Computed values

When Mn3Ge (D0_22, I4/mmm) is measured, the saturation moment per atom is 0.23 μB (298 K, composition Mn3.4Ge). Within LDA, Mn₃Ge (space group Pm3̄m) is found to have a net spin moment of 1.2 μ_B/atom.